AgCu2Pd4H3 (I4mm) by isotropic Eliashberg theory in PBEsol => superconducting critical temperature Tc from the isotropic Eliashberg equations 0.0 K
SrAl2O7B2 (P6322) by r2SCAN => modulus of rigidity (G) 23.1 GPa, Young's modulus of elasticity 64.4 GPa
Pt3Cs4S5 (R-3c) by r2SCAN => net spin moment 0.00 μB per atom
SnFe5 (P-3m1) by r2SCAN => formation energy 0.05 eV per atom
Ta2SnO6 (Pc) by r2SCAN => crystal density 7.94 g/cc, cohesive energy of the solid 6.66 eV per atom
Ag2Mg5Cd3I18 (P321), temperature: 300 by self-consistent phonons (a learned potential corrected by r2SCAN+rVV10, on DFT's structure as the potential relaxed it when warm) => lowest static mode wavenumber in the superlattice at room temperature from SCPH using an r2SCAN-corrected machine-learned force field 16 cm⁻¹, static frequency of the softest cell-doubling mode at room temperature (SCPH, r2SCAN-corrected potential) 16 cm⁻¹, static-limit frequency of the softest q = 0 optical phonon at room temperature from SCPH with a machine-learned force field corrected to r²SCAN 23 cm⁻¹, lowest optical phonon frequency at q = 0 in the static limit, if the mode is polar, at room temperature from SCPH with a machine-learned potential corrected to r2SCAN 23 cm⁻¹, anharmonicity score σ^A at room temperature from SCPH using an r2SCAN+rVV10-corrected MLIP 0.36, vibrational contribution to the free energy at room temperature by SCPH with an interatomic potential corrected to the r2SCAN level -70.3 meV atom⁻¹
Mo3O7F2 (Amm2), wavelength: 555, thickness: 200 by PBEsol => ΔR between polarizations at 555 nm 11 points
antiperovskite Sc3AlC (Pm-3m) by r2SCAN => crystal density 3.16 g/cc, ΔE vs. competing phases -145 meV atom⁻¹, cohesive energy of the solid 5.35 eV per atom, D(EF) 0.09 per eV per atom
Al5LiS8 (F-43m) by r2SCAN => bulk modulus 83 GPa
In2Te3S2 (C2/m), temperature: 300, bands: hse06, carriers: electrons, doping: 19 by strained cells' stresses (r2SCAN+rVV10) => P-wave modulus (AMSET input) 34 GPa
TiAlCaN3 (Cc) by HSE06 => volume 13.0 Å^3/atom
Ti3SiC2 (P63/mmc) by r2SCAN => net spin moment 0.00 μB per atom